Calculated properties

r²SCAN run on monoclinic La6RhIr3 intermetallic (P2_1/m), iridium-193 Mössbauer spectra finished: mean IS (vs. metallic Ir) = 3.47 mm/s